Simulation summary

ZrBa₂GeO₆ (Fm-3m) was studied in DD-PBE0, where its calculated lowest direct band-gap energy E_dir equals 6.217 eV.
intermetallic Bi₄PdRh (P2/m) was studied in r2SCAN+D3(BJ)-ATM, where its electronic DOS in a window of about ±0.4 eV centered on the Fermi energy equals 0.286 states/eV per atom.
Within PBEsol, vanadium nitride (V₃N) (P6₃22) (fixed Co₃N cell) is found to have a mean nearest-neighbour distance of 1.854 angstrom and a mean distance d_avg of the 2 nearest atoms from the V site of 1.854 angstrom.
SnGe₄S₂Te₃ (Cm) was studied in SevenNet-0 (machine-learned potential) (remark: doubtful: it relaxed to a cell whose proportions differ from the given one's by over 8%), where its G_VRH equals 15.68 GPa, its polycrystalline Young's modulus (Hill) equals 39.95 GPa, its Poisson's ratio (Hill) equals 0.274, its longitudinal sound velocity v_l (polycrystalline) equals 3.112 km/s, its v_t (polycrystal) equals 1.736 km/s and its Debye temperature Θ_D from the average sound velocity equals 191.1 K.